Computed values

W₂SSe₃ in P3m1; DFT-LDA; calculated VBM–CBM gap: 0.88 eV
InGaAlP3 in P3m1; SevenNet-l3i5 (machine-learned potential); heat of formation: -0.41 eV per atom
NaZn2 in P6/mmm, at 16 GPa; PW91; electronic DOS in a window of about ±0.2 eV centered on the Fermi energy: 0.253 states/eV per atom
bismuth selenide chloride in Pnma; HSE06@PBE; calculated VBM–CBM gap: 2.34 eV